MgZnHg2S4 (magnesium zinc mercury sulfide) (space group No. 121), on the lattice of MgCdHg2S4 by r2SCAN → lowest zone-center optical phonon frequency (negative if imaginary) 33.58 1/cm
CdSn2As2 (cadmium tin arsenide) (space group No. 166) by r²SCAN+rVV10 → lowest zone-center optical phonon frequency (negative if imaginary) 66.28 1/cm
HfSn3S3Se5 (space group No. 156) by MACE-MPA-0+D3(BJ) (machine-learned potential) → lowest zone-center optical phonon frequency (negative if imaginary) 13.22 1/cm
Ba2CaTe3 (barium calcium telluride) (space group No. 164) by LDA → lowest zone-center optical phonon frequency (negative if imaginary) 59.68 1/cm
Rb4SeTe (space group R-3m) by vdW-DF3-opt1 → lowest zone-center optical phonon frequency (negative if imaginary) 34.14 1/cm
Co2Zn2Ge (cobalt zinc germanide) (space group No. 164) by SevenNet-0 (machine-learned potential) → lowest zone-center optical phonon frequency (negative if imaginary) 95.26 1/cm
hafnium oxide (HfO2) (space group No. 137), +1.8% shear strain between [001] and [110] by LDA → lowest zone-center optical phonon frequency (negative if imaginary) 103.6 1/cm
PdSi2 (space group Fm-3m), on the lattice of NiSi2 by HSE12+SOC → lowest zone-center optical phonon frequency (negative if imaginary) 374.3 1/cm
Sr2Ga2Al2TeS7 (space group No. 8), +2.4% uniaxial strain along [100], other dimensions held by r2SCAN → lowest zone-center optical phonon frequency (negative if imaginary) 46.04 1/cm, direction-averaged optical dielectric constant 4.650, directionally averaged long-wavelength refractive index 2.156
strontium peroxide (SrO2) (space group No. 63), +1.5% uniaxial strain along [001] by r²SCAN+D3(BJ) → lowest zone-center optical phonon frequency (negative if imaginary) 83.15 1/cm, direction-averaged optical dielectric constant 2.682, directionally averaged long-wavelength refractive index 1.638
CN (space group No. 58), -1.5% biaxial strain in the (010) plane by HISS → lowest zone-center optical phonon frequency (negative if imaginary) 337.9 1/cm
Nb5Ga intermetallic (space group No. 10), +1.5% uniaxial strain along [100], other dimensions held by MACE-MPA-0 (machine-learned potential) → lowest zone-center optical phonon frequency (negative if imaginary) 83.69 1/cm
Sc2InAlN4 (space group R-3m) by PET-MAD-S 1.6 (machine-learned potential) → lowest zone-center optical phonon frequency (negative if imaginary) 127.9 1/cm
YInGe2O7 (space group No. 5), -2% biaxial strain in the (001) plane by r2SCAN → lowest zone-center optical phonon frequency (negative if imaginary) 67.47 1/cm, direction-averaged optical dielectric constant 3.432, directionally averaged long-wavelength refractive index 1.853
scheelite-type LuVO4 (space group I41/a), +1.2% biaxial strain in the (110) plane by r2SCAN → lowest zone-center optical phonon frequency (negative if imaginary) 107.7 1/cm, direction-averaged optical dielectric constant 4.804, directionally averaged long-wavelength refractive index 2.192
RbNa4CuO2Se (space group No. 123) by r²SCAN+D3(BJ) → lowest zone-center optical phonon frequency (negative if imaginary) 61.79 1/cm, direction-averaged optical dielectric constant 3.397, directionally averaged long-wavelength refractive index 1.843
Cu2B2S3Se (space group No. 5), -1% biaxial strain in the (001) plane by PBEsol → lowest zone-center optical phonon frequency (negative if imaginary) 82.47 1/cm, direction-averaged optical dielectric constant 9.092, directionally averaged long-wavelength refractive index 3.015
InGa2N3 (indium gallium nitride) (space group No. 156), on the lattice of InAl2N3 by SevenNet-l3i5 (machine-learned potential) → lowest zone-center optical phonon frequency (negative if imaginary) 51.40 1/cm
TiAu4Al intermetallic (space group No. 65) by HSEsol → lowest zone-center optical phonon frequency (negative if imaginary) 35.83 1/cm
SnGeO4 (space group Cmmm) by PBEsol → lowest zone-center optical phonon frequency (negative if imaginary) 115.5 1/cm
Nb4Cr intermetallic (space group No. 166) by HSE06 → lowest zone-center optical phonon frequency (negative if imaginary) 161.4 1/cm
Pd2GeSi (space group No. 99) by PBEsol → lowest zone-center optical phonon frequency (negative if imaginary) 111.2 1/cm, ab-plane electron-phonon resistivity at 300 K 14.18 uOhm cm, phonon contribution to the c-axis resistivity at 300 K 8.884 uOhm cm, electron-phonon mass enhancement parameter λ 0.279, electronic mean free path at T = 300 K 13.58 nm
LaMgGa2Al intermetallic (space group No. 119) by PET-OMat-S (machine-learned potential) → lowest zone-center optical phonon frequency (negative if imaginary) 83.43 1/cm
W2IrPt intermetallic (space group No. 65) by PET-OMat-S (machine-learned potential) → lowest zone-center optical phonon frequency (negative if imaginary) 71.80 1/cm